DFT results

Ti2Mo2C3 in C2/m, +2.25% (001) biaxial strain, out-of-plane dimension fixed by r²SCAN → average nearest-neighbor distance ⟨dNN⟩ 2.108 Å, minimum first-shell coordination distance d_min of Mo 2.108 Å, maximum first-shell Mo–neighbour separation r_max 2.170 Å
GaAl2As3 in C2221, with the lattice vectors of GaAl2P3 by r²SCAN → average nearest-neighbor distance ⟨dNN⟩ 2.368 Å, mean distance d_avg of the 4 nearest atoms from the As site 2.369 Å
Mo2CuRh in I4/mmm, with the lattice vectors of Mo2IrRh by r²SCAN → average nearest-neighbor distance ⟨dNN⟩ 2.742 Å, mean distance d_avg of the 12 nearest atoms from the Cu site 2.744 Å
magnesium cyanamide in P63/mmc, +1.5% shear, axes [1-100] and [11-20] by r²SCAN → average nearest-neighbor distance ⟨dNN⟩ 1.465 Å, minimum first-shell coordination distance d_min of C 1.226 Å, maximum first-shell C–neighbour separation r_max 1.226 Å
CdSnPSb in I212121, with the lattice vectors of CdSnAsSb by r²SCAN → average nearest-neighbor distance ⟨dNN⟩ 2.685 Å, mean distance d_avg of the 4 nearest atoms from the P site 2.646 Å
ordered Sn0.25Si0.75 in P3m1, with the lattice vectors of GeSi3 by r²SCAN → average nearest-neighbor distance ⟨dNN⟩ 2.325 Å, mean distance d_avg of the 4 nearest atoms from the Sn site 2.454 Å
LuCoIrGe2 in I-4m2, with the lattice vectors of LaCoIrGe2 by GGA-PBEsol → average nearest-neighbor distance ⟨dNN⟩ 2.578 Å, mean distance d_avg of the 16 nearest atoms from the Lu site 3.248 Å
CdSbO2F in P21/m, +1% biaxial strain in the (100) plane, other dimensions held by r2SCAN+D3(BJ) → average nearest-neighbor distance ⟨dNN⟩ 2.057 Å, minimum first-shell coordination distance d_min of O 1.961 Å, maximum first-shell O–neighbour separation r_max 2.150 Å
ordered HgSe0.5Te0.5 in I-42d, with the lattice vectors of Cd2SeTe by r²SCAN → average nearest-neighbor distance ⟨dNN⟩ 2.713 Å, mean distance d_avg of the 4 nearest atoms from the Hg site 2.748 Å
Zn3LaAl8 in P3m1, on the lattice of Mg3LaAl8 by r²SCAN → average nearest-neighbor distance ⟨dNN⟩ 2.736 Å, mean distance d_avg of the 16 nearest atoms from the Zn site 3.255 Å
ordered Ca0.25Sr0.75S in P4/mmm, +3% (100) biaxial strain, out-of-plane dimension fixed by r²SCAN → average nearest-neighbor distance ⟨dNN⟩ 3.003 Å, minimum first-shell coordination distance d_min of Sr 3.008 Å, maximum first-shell Sr–neighbour separation r_max 3.157 Å
3R-TaS2 in R3m, +2% biaxial strain in the (0001) plane, other dimensions held by r2SCAN+D3(BJ) → average nearest-neighbor distance ⟨dNN⟩ 2.484 Å, minimum first-shell coordination distance d_min of S 2.483 Å, maximum first-shell S–neighbour separation r_max 2.485 Å
CdPb2S3 in Immm, with the lattice vectors of MgPb2S3 by r²SCAN → average nearest-neighbor distance ⟨dNN⟩ 2.778 Å, mean distance d_avg of the 6 nearest atoms from the Cd site 2.769 Å
ordered GeS0.5Se1.5 in Cm, -3.6% (001) biaxial strain, out-of-plane dimension fixed by r2SCAN+D3(BJ) → average nearest-neighbor distance ⟨dNN⟩ 2.289 Å, minimum first-shell coordination distance d_min of Ge 2.227 Å, maximum first-shell Ge–neighbour separation r_max 2.353 Å
ordered In0.8Al0.2P0.6Sb0.4 in Imm2, with the lattice vectors of In4AlAs3Sb2 by r²SCAN → average nearest-neighbor distance ⟨dNN⟩ 2.657 Å, mean distance d_avg of the 4 nearest atoms from the P site 2.619 Å
TiAlC2 in P4/mmm, on the lattice of HfAlC2 by r²SCAN → average nearest-neighbor distance ⟨dNN⟩ 2.230 Å, mean distance d_avg of the 6 nearest atoms from the Ti site 2.252 Å
Ta4GaC2As in P-6m2, with the lattice vectors of Ta4SnC2As by r²SCAN → average nearest-neighbor distance ⟨dNN⟩ 2.362 Å, mean distance d_avg of the 12 nearest atoms from the Ga site 3.088 Å
ordered Sn0.75Ge0.25S0.5Se1.5 in P3m1, under uniaxial strain of +2.4% in the [1-100] direction, other dimensions fixed by r2SCAN+D3(BJ) → average nearest-neighbor distance ⟨dNN⟩ 2.635 Å, minimum first-shell coordination distance d_min of Sn 2.597 Å, maximum first-shell Sn–neighbour separation r_max 2.715 Å
ordered In0.6Al0.4As in R3m, under uniaxial strain of +4.5% in the [0001] direction, other dimensions fixed by r²SCAN → average nearest-neighbor distance ⟨dNN⟩ 2.583 Å, minimum first-shell coordination distance d_min of Al 2.517 Å, maximum first-shell Al–neighbour separation r_max 2.556 Å
ordered Ga0.4Al0.6N in I4/mmm, +1.2% shear, axes [110] and [001] by r²SCAN → average nearest-neighbor distance ⟨dNN⟩ 2.035 Å, minimum first-shell coordination distance d_min of Ga 2.058 Å, maximum first-shell Ga–neighbour separation r_max 2.082 Å
SrOF in C2/m, with the lattice vectors of CaOF by r²SCAN → average nearest-neighbor distance ⟨dNN⟩ 2.048 Å, mean distance d_avg of the 8 nearest atoms from the Sr site 2.384 Å
Ga3PAs2 in Imm2, with the lattice vectors of Al3PAs2 by r²SCAN → average nearest-neighbor distance ⟨dNN⟩ 2.399 Å, mean distance d_avg of the 4 nearest atoms from the Ga site 2.428 Å
TiMo4Al3 in I4/mmm, with the lattice vectors of TiCu4Al3 by GGA-PBEsol → average nearest-neighbor distance ⟨dNN⟩ 2.571 Å, mean distance d_avg of the 12 nearest atoms from the Mo site 2.672 Å
Ca4Bi2O in I4/mmm, +6.75% shear, axes [001] and [110] by HSE → average nearest-neighbor distance ⟨dNN⟩ 2.719 Å, minimum first-shell coordination distance d_min of Ca 2.370 Å, maximum first-shell Ca–neighbour separation r_max 2.698 Å